Computed values

| compound | space group | theory | remark | net magnetic moment [μB per atom] |
|---|---|---|---|---|
| tetragonal LiBaInP2 | I-4m2, #119 | HSEsol | - | 0.00 |
| Sr<sub>3</sub>SnOS<sub>4</sub> | Pca2<sub>1</sub>, orthorhombic | DFT-r2SCAN | - | 0.00 |
| Li<sub>2</sub>Sc<sub>3</sub>Cr<sub>3</sub>O<sub>6</sub>(CO<sub>3</sub>)<sub>4</sub> | P-1, triclinic | DFT-HSE06 | the magnetic order is undecided | 0.00 |
| Nb<sub>2</sub>Cr<sub>4</sub>C<sub>3</sub> | P4mm, tetragonal | DFT-r2SCAN | - | 0.00 |
| Ni<sub>3</sub>O<sub>4</sub> | C2/m, monoclinic | r²SCAN+U | - | 0.00 |
| LaMnAlO<sub>4</sub> | P2<sub>1</sub>/c, monoclinic | r²SCAN+U | - | 0.00 |
| NbWS<sub>5</sub> | Pmn2<sub>1</sub>, orthorhombic | r²SCAN+rVV10 | - | 0.00 |
| Y2Ni2S5 | Cmc21 | r²SCAN+rVV10 | - | 0.00 |
| Zr<sub>5</sub>FeAu<sub>2</sub> | Pnma, orthorhombic | DFT-r2SCAN | - | 0.00 |
| Mo<sub>3</sub>CrFe<sub>6</sub>Ge<sub>2</sub> | P3m1, trigonal | DFT-r2SCAN | - | 1.34 |
| Hf<sub>4</sub>CrC<sub>3</sub>P<sub>2</sub> | P-3m1, trigonal | DFT-r2SCAN | - | 0.00 |
| Nb<sub>4</sub>O<sub>5</sub> | Cmmm, orthorhombic | DFT-r2SCAN | - | 0.00 |
| Cr<sub>2</sub>MnGe | I-4m2, tetragonal | DFT-r2SCAN | - | 0.74 |
| Ca3GeS2 | Cmcm | DFT-r2SCAN | - | 0.00 |
| Al<sub>2</sub>MoO<sub>6</sub> | Pbcm, orthorhombic | DFT-r2SCAN | - | 0.00 |
| Sr2FeAlO5 | Ima2 | r²SCAN+U | - | 0.00 |
| Ni<sub>3</sub>Pd<sub>13</sub>Te<sub>2</sub> | C2/m, monoclinic | DFT-r2SCAN | the magnetic order is undecided | 0.25 |
| SrTiO | Amm2, orthorhombic | DFT-r2SCAN | - | 0.02 |
| Be<sub>2</sub>GeON<sub>2</sub> | C2, monoclinic | DFT-r2SCAN | - | 0.00 |
| Al2WO6 | P42/mnm | DFT-HSE06 | - | 0.00 |
| Cu3NbO4 | I23 | DFT-r2SCAN | - | 0.00 |
| Cu<sub>3</sub>GaO<sub>3</sub> | Immm, orthorhombic | DFT-r2SCAN | - | 0.00 |
| Zn<sub>2</sub>MnWS<sub>6</sub> | Pc, monoclinic | r²SCAN+rVV10 | - | 0.00 |
| Cu<sub>2</sub>ScO<sub>4</sub> | I4<sub>1</sub>/a, tetragonal | DFT-r2SCAN | - | 0.00 |